First-principles data

compound  case  functional  remark  BE(Au 4f7/2) relative to the Fermi edge with single-line experimental calibration [eV]  ΔEB(Au 4f7/2) relative to the substrate line [eV]  Au 4f7/2 initial-state shift vs. the substrate line [eV]  relaxation contribution to the Au 4f7/2 chemical shift with respect to the substrate peak [eV]
uncovered (111) face of gold  surface Au atom (bonded to 9 Au, and to Mo of the adsorbate; level with the adsorbate-free surface's top heavy atom; one of 2 alike) beside the adsorbed product of the step MoO2Cl2 → MoO2Cl* + Cl*, coverage 0.86 per nm²  r2SCAN ΔSCF on r2SCAN+rVV10 geometries  its lab check passed, but had no case like this; the real surface's full reconstruction is left out; the product may have lower forms  83.69  -0.25  -0.20  -0.05